Simulation summary

We ran r2SCAN shifted to the HSE06 gap on reznitskyite (CaMgVO4F) and found that its optical absorption edge at 1 μm⁻¹ (direct transitions only) is 5.51 eV, its calculated onset–gap separation (E_onset − E_gap) is 0.02 eV, its optical absorption edge at 10 μm⁻¹ (direct transitions only) is 5.66 eV, its coefficient of direct absorption for 589 nm light is 0.00 per μm and its ideal solar cell efficiency η (thickness L = 0.5 μm, direct absorption) is 0.0 %.
When BaCuO2 in Cmcm is calculated with r2SCAN shifted to the HSE06 gap, the optical absorption edge at 1 μm⁻¹ (direct transitions only) is 3.39 eV, the calculated onset–gap separation (E_onset − E_gap) is 0.30 eV, the optical absorption edge at 10 μm⁻¹ (direct transitions only) is 3.43 eV, the coefficient of direct absorption for 589 nm light is 0.00 per μm and the ideal solar cell efficiency η (thickness L = 0.5 μm, direct absorption) is 1.7 %.
When C13H14BrNO in P-1 is calculated with r2SCAN+rVV10 shifted to the HSE06 gap, the optical absorption edge at 1 μm⁻¹ (direct transitions only) is 3.58 eV, the calculated onset–gap separation (E_onset − E_gap) is 0.03 eV, the optical absorption edge at 10 μm⁻¹ (direct transitions only) is 3.66 eV, the coefficient of direct absorption for 589 nm light is 0.00 per μm and the ideal solar cell efficiency η (thickness L = 0.5 μm, direct absorption) is 0.9 %.
We ran r2SCAN+rVV10 shifted to the HSE06 gap on C12H22O2 in P21 and found that its optical absorption edge at 1 μm⁻¹ (direct transitions only) is 6.16 eV, its calculated onset–gap separation (E_onset − E_gap) is 0.17 eV, its optical absorption edge at 10 μm⁻¹ (direct transitions only) is 6.16 eV, its coefficient of direct absorption for 589 nm light is 0.00 per μm and its ideal solar cell efficiency η (thickness L = 0.5 μm, direct absorption) is 0.0 %.
When SrNi2V2O8 in I41cd is calculated with r2SCAN+U shifted to the HSE06 gap, the optical absorption edge at 1 μm⁻¹ (direct transitions only) is 4.36 eV, the calculated onset–gap separation (E_onset − E_gap) is 0.06 eV, the optical absorption edge at 10 μm⁻¹ (direct transitions only) is 4.45 eV, the coefficient of direct absorption for 589 nm light is 0.00 per μm and the ideal solar cell efficiency η (thickness L = 0.5 μm, direct absorption) is 0.0 %.
We ran r2SCAN shifted to the HSE06 gap on Bi2O3 in Pbcn and found that its optical absorption edge at 1 μm⁻¹ (direct transitions only) is 3.31 eV, its calculated onset–gap separation (E_onset − E_gap) is 0.34 eV, its optical absorption edge at 10 μm⁻¹ (direct transitions only) is 4.01 eV, its coefficient of direct absorption for 589 nm light is 0.00 per μm and its ideal solar cell efficiency η (thickness L = 0.5 μm, direct absorption) is 2.0 %.
We ran r2SCAN shifted to the HSE06 gap on KLuBeF6 in P21/m and found that its optical absorption edge at 1 μm⁻¹ (direct transitions only) is 10.27 eV, its calculated onset–gap separation (E_onset − E_gap) is 0.46 eV, its optical absorption edge at 10 μm⁻¹ (direct transitions only) is 10.96 eV, its coefficient of direct absorption for 589 nm light is 0.00 per μm and its ideal solar cell efficiency η (thickness L = 0.5 μm, direct absorption) is 0.0 %.
When KLiPuBr5 in C2/c is calculated with r2SCAN+rVV10 shifted to the HSE06 gap, the optical absorption edge at 1 μm⁻¹ (direct transitions only) is 3.63 eV, the calculated onset–gap separation (E_onset − E_gap) is 0.31 eV, the optical absorption edge at 10 μm⁻¹ (direct transitions only) is 5.76 eV, the coefficient of direct absorption for 589 nm light is 0.00 per μm and the ideal solar cell efficiency η (thickness L = 0.5 μm, direct absorption) is 1.0 %.
We ran r2SCAN+rVV10 shifted to the HSE06 gap on KIn2PuBr6 in R3 and found that its optical absorption edge at 1 μm⁻¹ (direct transitions only) is 3.18 eV, its calculated onset–gap separation (E_onset − E_gap) is 0.31 eV, its optical absorption edge at 10 μm⁻¹ (direct transitions only) is 5.02 eV, its coefficient of direct absorption for 589 nm light is 0.00 per μm and its ideal solar cell efficiency η (thickness L = 0.5 μm, direct absorption) is 1.7 %.
When Cs2RbSr2Br7 in I4/mmm is calculated with r2SCAN+rVV10 shifted to the HSE06 gap, the optical absorption edge at 1 μm⁻¹ (direct transitions only) is 5.48 eV, the calculated onset–gap separation (E_onset − E_gap) is 0.20 eV, the optical absorption edge at 10 μm⁻¹ (direct transitions only) is 6.46 eV, the coefficient of direct absorption for 589 nm light is 0.00 per μm and the ideal solar cell efficiency η (thickness L = 0.5 μm, direct absorption) is 0.0 %.
We ran r2SCAN+rVV10 shifted to the HSE06 gap on C13H20O2 in Cc and found that its optical absorption edge at 1 μm⁻¹ (direct transitions only) is 5.76 eV, its calculated onset–gap separation (E_onset − E_gap) is 0.00 eV, its optical absorption edge at 10 μm⁻¹ (direct transitions only) is 5.77 eV, its coefficient of direct absorption for 589 nm light is 0.00 per μm and its ideal solar cell efficiency η (thickness L = 0.5 μm, direct absorption) is 0.0 %.
We ran r2SCAN+U shifted to the HSE06 gap on MgCoMn3O8 in C2/m and found that its optical absorption edge at 1 μm⁻¹ (direct transitions only) is 3.09 eV, its calculated onset–gap separation (E_onset − E_gap) is 0.51 eV, its optical absorption edge at 10 μm⁻¹ (direct transitions only) is 4.26 eV, its coefficient of direct absorption for 589 nm light is 0.00 per μm and its ideal solar cell efficiency η (thickness L = 0.5 μm, direct absorption) is 2.8 %.
When TlSm2F7 in Cmmm is calculated with r2SCAN shifted to the HSE06 gap (remark: 4f levels left out), the optical absorption edge at 1 μm⁻¹ (direct transitions only) is 6.90 eV, the calculated onset–gap separation (E_onset − E_gap) is 0.23 eV, the optical absorption edge at 10 μm⁻¹ (direct transitions only) is 7.19 eV, the coefficient of direct absorption for 589 nm light is 0.00 per μm and the ideal solar cell efficiency η (thickness L = 0.5 μm, direct absorption) is 0.0 %.
When K2Li2SiO4 in P-1 is calculated with r2SCAN shifted to the HSE06 gap, the optical absorption edge at 1 μm⁻¹ (direct transitions only) is 6.77 eV, the calculated onset–gap separation (E_onset − E_gap) is 0.87 eV, the optical absorption edge at 10 μm⁻¹ (direct transitions only) is 7.41 eV, the coefficient of direct absorption for 589 nm light is 0.00 per μm and the ideal solar cell efficiency η (thickness L = 0.5 μm, direct absorption) is 0.0 %.
When CsScS2 in R-3m is calculated with r2SCAN+rVV10 shifted to the HSE06 gap, the optical absorption edge at 1 μm⁻¹ (direct transitions only) is 3.45 eV, the calculated onset–gap separation (E_onset − E_gap) is 0.87 eV, the optical absorption edge at 10 μm⁻¹ (direct transitions only) is 3.62 eV, the coefficient of direct absorption for 589 nm light is 0.00 per μm and the ideal solar cell efficiency η (thickness L = 0.5 μm, direct absorption) is 1.0 %.
We ran r2SCAN shifted to the HSE06 gap on K2ZnCl2F2 in I4/mmm and found that its optical absorption edge at 1 μm⁻¹ (direct transitions only) is 6.20 eV, its calculated onset–gap separation (E_onset − E_gap) is 0.16 eV, its optical absorption edge at 10 μm⁻¹ (direct transitions only) is 7.06 eV, its coefficient of direct absorption for 589 nm light is 0.00 per μm and its ideal solar cell efficiency η (thickness L = 0.5 μm, direct absorption) is 0.0 %.
We ran r2SCAN+rVV10 shifted to the HSE06 gap on C12H14Cl2N2Sn in P21/c and found that its optical absorption edge at 1 μm⁻¹ (direct transitions only) is 3.72 eV, its calculated onset–gap separation (E_onset − E_gap) is 0.14 eV, its optical absorption edge at 10 μm⁻¹ (direct transitions only) is 4.16 eV, its coefficient of direct absorption for 589 nm light is 0.00 per μm and its ideal solar cell efficiency η (thickness L = 0.5 μm, direct absorption) is 0.5 %.
When Na4Fe3AlO8 in P1 is calculated with r2SCAN+U shifted to the HSE06 gap, the optical absorption edge at 1 μm⁻¹ (direct transitions only) is 4.74 eV, the calculated onset–gap separation (E_onset − E_gap) is 0.01 eV, the optical absorption edge at 10 μm⁻¹ (direct transitions only) is 4.84 eV, the coefficient of direct absorption for 589 nm light is 0.00 per μm and the ideal solar cell efficiency η (thickness L = 0.5 μm, direct absorption) is 0.0 %.
We ran r2SCAN shifted to the HSE06 gap on TlIn(SeO4)2 in C2/m and found that its optical absorption edge at 1 μm⁻¹ (direct transitions only) is 4.54 eV, its calculated onset–gap separation (E_onset − E_gap) is 0.29 eV, its optical absorption edge at 10 μm⁻¹ (direct transitions only) is 5.21 eV, its coefficient of direct absorption for 589 nm light is 0.00 per μm and its ideal solar cell efficiency η (thickness L = 0.5 μm, direct absorption) is 0.0 %.
We ran r2SCAN+U shifted to the HSE06 gap on CrSbO4 in P21/c and found that its optical absorption edge at 1 μm⁻¹ (direct transitions only) is 4.21 eV, its calculated onset–gap separation (E_onset − E_gap) is 0.54 eV, its optical absorption edge at 10 μm⁻¹ (direct transitions only) is 5.02 eV, its coefficient of direct absorption for 589 nm light is 0.00 per μm and its ideal solar cell efficiency η (thickness L = 0.5 μm, direct absorption) is 0.0 %.
When KCaPmBr6 in P-31c is calculated with r2SCAN+rVV10 shifted to the HSE06 gap (remark: 4f levels left out), the optical absorption edge at 1 μm⁻¹ (direct transitions only) is 5.56 eV, the calculated onset–gap separation (E_onset − E_gap) is 0.08 eV, the optical absorption edge at 10 μm⁻¹ (direct transitions only) is 5.66 eV, the coefficient of direct absorption for 589 nm light is 0.00 per μm and the ideal solar cell efficiency η (thickness L = 0.5 μm, direct absorption) is 0.0 %.
When C11H9BrN4S in Pc is calculated with r2SCAN+rVV10 shifted to the HSE06 gap, the optical absorption edge at 1 μm⁻¹ (direct transitions only) is 3.37 eV, the calculated onset–gap separation (E_onset − E_gap) is 0.03 eV, the optical absorption edge at 10 μm⁻¹ (direct transitions only) is 3.87 eV, the coefficient of direct absorption for 589 nm light is 0.00 per μm and the ideal solar cell efficiency η (thickness L = 0.5 μm, direct absorption) is 1.6 %.
When Ba4GaTaO8 in Cmmm is calculated with r2SCAN shifted to the HSE06 gap, the optical absorption edge at 1 μm⁻¹ (direct transitions only) is 5.04 eV, the calculated onset–gap separation (E_onset − E_gap) is 0.20 eV, the optical absorption edge at 10 μm⁻¹ (direct transitions only) is 5.72 eV, the coefficient of direct absorption for 589 nm light is 0.00 per μm and the ideal solar cell efficiency η (thickness L = 0.5 μm, direct absorption) is 0.0 %.
When Na2Mg3(SO4)3(OH)2·4H2O in Cmc21 is calculated with r2SCAN shifted to the HSE06 gap, the optical absorption edge at 1 μm⁻¹ (direct transitions only) is 7.93 eV, the calculated onset–gap separation (E_onset − E_gap) is 0.95 eV, the optical absorption edge at 10 μm⁻¹ (direct transitions only) is 9.19 eV, the coefficient of direct absorption for 589 nm light is 0.00 per μm and the ideal solar cell efficiency η (thickness L = 0.5 μm, direct absorption) is 0.0 %.
When Li2PtH4 in I4/mmm is calculated with r2SCAN shifted to the HSE06 gap, the optical absorption edge at 1 μm⁻¹ (direct transitions only) is 3.30 eV, the calculated onset–gap separation (E_onset − E_gap) is 0.32 eV, the optical absorption edge at 10 μm⁻¹ (direct transitions only) is 3.67 eV, the coefficient of direct absorption for 589 nm light is 0.00 per μm and the ideal solar cell efficiency η (thickness L = 0.5 μm, direct absorption) is 2.0 %.
We ran r2SCAN shifted to the HSE06 gap on NaTi2V3O12 in R-3c and found that its optical absorption edge at 1 μm⁻¹ (direct transitions only) is 3.89 eV, its calculated onset–gap separation (E_onset − E_gap) is 0.30 eV, its optical absorption edge at 10 μm⁻¹ (direct transitions only) is 4.26 eV, its coefficient of direct absorption for 589 nm light is 0.00 per μm and its ideal solar cell efficiency η (thickness L = 0.5 μm, direct absorption) is 0.2 %.
We ran r2SCAN+rVV10 shifted to the HSE06 gap on C12H24N2O2 in P21/c and found that its optical absorption edge at 1 μm⁻¹ (direct transitions only) is 6.75 eV, its calculated onset–gap separation (E_onset − E_gap) is 0.45 eV, its optical absorption edge at 10 μm⁻¹ (direct transitions only) is 7.72 eV, its coefficient of direct absorption for 589 nm light is 0.00 per μm and its ideal solar cell efficiency η (thickness L = 0.5 μm, direct absorption) is 0.0 %.
When ordered K1.5Na0.5PbO3 in C2/m is calculated with r2SCAN shifted to the HSE06 gap, the optical absorption edge at 1 μm⁻¹ (direct transitions only) is 2.97 eV, the calculated onset–gap separation (E_onset − E_gap) is 0.33 eV, the optical absorption edge at 10 μm⁻¹ (direct transitions only) is 3.40 eV, the coefficient of direct absorption for 589 nm light is 0.00 per μm and the ideal solar cell efficiency η (thickness L = 0.5 μm, direct absorption) is 4.9 %.
When C5H16CrN2O4 in P-1 is calculated with r2SCAN+rVV10 shifted to the HSE06 gap, the optical absorption edge at 1 μm⁻¹ (direct transitions only) is 4.73 eV, the calculated onset–gap separation (E_onset − E_gap) is 0.04 eV, the optical absorption edge at 10 μm⁻¹ (direct transitions only) is 4.74 eV, the coefficient of direct absorption for 589 nm light is 0.00 per μm and the ideal solar cell efficiency η (thickness L = 0.5 μm, direct absorption) is 0.0 %.
We ran r2SCAN+U shifted to the HSE06 gap on ordered Ba0.25Sr0.75CoO3 in P1 and found that its optical absorption edge at 1 μm⁻¹ (direct transitions only) is 2.97 eV, its calculated onset–gap separation (E_onset − E_gap) is 0.12 eV, its optical absorption edge at 10 μm⁻¹ (direct transitions only) is 3.21 eV, its coefficient of direct absorption for 589 nm light is 0.00 per μm and its ideal solar cell efficiency η (thickness L = 0.5 μm, direct absorption) is 5.0 %.
When C8H12O2S in P21 is calculated with r2SCAN+rVV10 shifted to the HSE06 gap, the optical absorption edge at 1 μm⁻¹ (direct transitions only) is 5.65 eV, the calculated onset–gap separation (E_onset − E_gap) is 0.01 eV, the optical absorption edge at 10 μm⁻¹ (direct transitions only) is 5.67 eV, the coefficient of direct absorption for 589 nm light is 0.00 per μm and the ideal solar cell efficiency η (thickness L = 0.5 μm, direct absorption) is 0.0 %.
We ran r2SCAN+U+rVV10 shifted to the HSE06 gap on CsCo2PuCl8 in R32 and found that its optical absorption edge at 1 μm⁻¹ (direct transitions only) is 3.59 eV, its calculated onset–gap separation (E_onset − E_gap) is 0.25 eV, its optical absorption edge at 10 μm⁻¹ (direct transitions only) is 5.90 eV, its coefficient of direct absorption for 589 nm light is 0.00 per μm and its ideal solar cell efficiency η (thickness L = 0.5 μm, direct absorption) is 0.2 %.